DFT results

With LDA, we obtain for a two-dimensional (2D) nanosheet of Sn2GeSe6 (C2/m, #12) (number of layers: 1) an ionization potential of 5.9 eV. With PBE0@PBE, we obtain for the 3C-silicon carbide (110) surface (F-43m, #216) (6.1 Å film with H-terminated surfaces) an ionization potential of 6.2 eV. With PBE, we obtain for the (100) surface of PdPtS2 (P2/m) (21.4 Å film) an ionization potential of 5.4 eV. With r2SCAN, we obtain for a sheet of 1T-Sc2CCl2 (P-3m1) (2 layers) an ionization potential of 6.1 eV.